First-principles data

orthorhombic GdCo<sub>2</sub>Ni<sub>2</sub>B(010) slab (space group Cmm2)
functional: r2SCAN meta-GGA
surface energy σ: 2.08 J/m^2

orthorhombic La<sub>2</sub>Ni<sub>2</sub>Cd(010) slab (space group Cmmm), slab: large
functional: r2SCAN meta-GGA
F adsorption energy (r2SCAN): -2.61 eV

GeNb16V15O80 (space group Cm)
functional: r2SCAN meta-GGA
theoretical density: 3.24 g/cc
decomposition energy (negative if stable): 15 meV/atom
cohesive energy E<sub>c</sub>: 6.28 eV per atom
density of states at the Fermi energy: 0.15 per eV per atom

triclinic BiNbO<sub>4</sub> (bismuth niobate) (space group P-1), Na<sub>i</sub> center
functional: r2SCAN, against HSE06's band edges
donor depth below E<sub>c</sub>: 0.43 eV
deepest defect transition level, from the nearer of the VBM and CBM: 0.43 eV

monoclinic Ba<sub>2</sub>SiSe<sub>2</sub>S<sub>2</sub>(101) slab (space group P2<sub>1</sub>/m)
functional: r2SCAN meta-GGA
surface energy σ: 0.35 J/m^2

Sr3La4O9 (space group Cc), (22-1) surface
functional: r2SCAN meta-GGA
surface energy σ: 0.87 J/m^2

orthorhombic HfMoSi(101) slab (space group Pnma), slab: large
functional: r2SCAN meta-GGA
F adsorption energy (r2SCAN): -2.399 eV

AgHg2AlS4 (space group I-42m), (001) surface
functional: r2SCAN meta-GGA
E<sub>vac</sub> − E<sub>VBM</sub>: 5.75 eV

rhombohedral NiMo<sub>17</sub>N<sub>36</sub> (space group R3m)
functional: r2SCAN meta-GGA
theoretical density: 7.15 g/cc
decomposition energy (negative if stable): 107 meV/atom
cohesive energy E<sub>c</sub>: 5.36 eV per atom
density of states at the Fermi energy: 0.00 per eV per atom

monoclinic SnTaO<sub>3</sub> (space group C2), As<sub>i</sub> center
functional: a hydrogen-like model (on r2SCAN's band mass)
remark: a hydrogen-like estimate
donor depth below E<sub>c</sub>: 0.00 eV
deepest defect transition level, from the nearer of the VBM and CBM: 0.01 eV

orthorhombic ZrAu<sub>4</sub>(101) slab (space group Pnma)
functional: r2SCAN meta-GGA
surface energy σ: 1.25 J/m^2

Ba8La15LuO32 (space group R-3m)
functional: HSE06 hybrid DFT
theoretical bandgap energy: 4.79 eV

orthorhombic InF (indium monofluoride) (space group Pbcm), In<sub>i</sub> center
functional: a hydrogen-like model (on r2SCAN+rVV10's band mass)
remark: a hydrogen-like estimate
donor level below the CBM (HSE06): 0.00 eV
HSE06 ionization energy of the deepest defect level, measured from the nearer band edge: 0.00 eV

β-zirconium molybdate
functional: HSE06 hybrid DFT
formation enthalpy: -2.35 eV per atom

triclinic Gd<sub>7</sub>Ni<sub>8</sub>SbO<sub>16</sub> (space group P-1)
functional: r2SCAN meta-GGA
remark: the magnetic order is undecided
maximum on-site magnetic moment: 6.85 Bohr magnetons
saturation magnetization: 0.94 T
energy of the lowest non-ferromagnetic order relative to the ferromagnetic state: -7 meV per magnetic atom

pyrite-type ruthenium disulfide
functional: r2SCAN meta-GGA
electron effective mass in the lightest direction: 0.38 m₀
electron effective mass in the heaviest direction: 0.38 m₀
vertical energy gap from the conduction band edge to the next band up: 1.95 eV
smallest vertical gap to the next band up among states near the conduction band edge: 1.77 eV
abs(E<sub>c</sub>↑ − E<sub>c</sub>↓): 0.00 eV
m<sub>h</sub>* along the lightest direction: 1.82 m₀

orthorhombic Ti<sub>5</sub>Pd (space group Cmmm)
functional: r2SCAN+rVV10
maximum on-site magnetic moment: 0.59 Bohr magnetons
saturation magnetization: 0.00 T
magnitude of the spin polarisation of the Fermi-level density of states: 0.00 %
energy of the lowest non-ferromagnetic order relative to the ferromagnetic state: -22 meV per magnetic atom

rhombohedral Ga<sub>3</sub>AlO<sub>6</sub>(12-32) slab (space group R-3)
functional: HSE06, as a correction to r2SCAN+rVV10
ionization energy I from DFT-HSE06: 7.92 eV
depth of the HSE06 conduction band edge below the vacuum level at the most stable surface: 3.06 eV

triclinic K<sub>9</sub>Y<sub>3</sub>Si<sub>12</sub>O<sub>32</sub>F<sub>2</sub> (space group P-1)
functional: r2SCAN meta-GGA
magnetic moment per atom: 0.00 Bohr magnetons per atom

wolframite-type scandium tantalate
functional: HSE06+D3
V/N: 11.4 Å³/atom

cubic Ac<sub>3</sub>Ag<sub>3</sub>Bi<sub>4</sub> (space group I-43d)
functional: r2SCAN meta-GGA
magnetic moment per atom: 0.00 Bohr magnetons per atom

tetragonal In<sub>2</sub>GeTe (space group I-42d)
functional: r2SCANh
theoretical bandgap energy: 0.60 eV

monoclinic Cu<sub>2</sub>HgGeTeS<sub>3</sub> (space group Cm)
functional: r2SCAN+rVV10
magnetic moment per atom: 0.00 Bohr magnetons per atom

orthorhombic BaCaGe (space group Pnma)
functional: G0W0 with spin-orbit coupling
theoretical bandgap energy: 0.73 eV